formula & space group & system & method & E$_{form}$ [eV] \\
\hline
Ga3N2P & P3m1 & neutral N vacancy (site 1 of 4), 36-atom cell, from the pure elements & DFT (PBEsol) & 1.92 \\
MgCu$_2$ & Fd$\bar{3}$m & neutral point defect V$_{Mg}$, 24-atom cell, Mg-rich growth conditions & DFT (PBE) & 1.51 \\